Computed values

crystal & case & method & remark & result \\
\hline
a-InGaO (In:Ga = 2:1) & O atom (bonded to 2 In and 1 Ga; 3.19 Å from the defect) at an O vacancy (charge +2; the missing O was bonded to 1 In and 2 Ga; nearest metals Ga at 2.1 Å, Ga at 2.2 Å, In at 2.3 Å, Ga at 3.2 Å and In at 3.5 Å) & LAK on r2SCAN geometries & such values missed their lab check; a learned potential made the glass & quadrupole coupling C_Q of ¹⁷O 4.17 MHz \\
a-In–Ga–Zn–O with cation ratio In:Ga:Zn = 2:3:1 & O atom (bonded to 1 In and 2 Ga; 2.52 Å from the defect) at interstitial H (charge +1; as a hydroxyl; nearest metals Ga at 2.6 Å, Ga at 2.6 Å, In at 2.7 Å, Zn at 2.8 Å and Ga at 2.8 Å) & HSE06 on r2SCAN geometries & such values missed their lab check; a learned potential made the glass; includes a lasting rearrangement of the glass & quadrupole coupling C_Q of ¹⁷O 3.74 MHz \\
a-InGaO (In:Ga = 1:2) & O atom (bonded to 2 In and 1 Ga at 1.84 to 2.17 Å), pristine, quenched model 5 & LAK on r2SCAN geometries & such values missed their lab check; a learned potential made the glass & quadrupole coupling C_Q of ¹⁷O 4.74 MHz \\
a-GaZnO (Ga:Zn = 2:1) & O atom (bonded to 2 Ga and 1 Zn; 2.95 Å from the defect) at interstitial H (charge -1; as H on metal; nearest metals Ga at 1.6 Å, Zn at 1.8 Å, Zn at 3.0 Å, Ga at 3.4 Å and Ga at 3.4 Å) & r²SCAN & such values missed their lab check; a learned potential made the glass; usually not the lowest form at this charge & quadrupole coupling C_Q of ¹⁷O 5.74 MHz; field-gradient asymmetry η 0.08 \\
a-InGaO (In:Ga = 1:5) & O atom (bonded to 1 In and 2 Ga; 3.12 Å from the defect) at interstitial H (charge -1; as H on metal; nearest metals Ga at 1.5 Å, Ga at 2.3 Å, Ga at 2.9 Å, Ga at 3.3 Å and In at 3.4 Å) & HSE06 on r2SCAN geometries & such values missed their lab check; a learned potential made the glass; usually not the lowest form at this charge & quadrupole coupling C_Q of ¹⁷O 4.74 MHz \\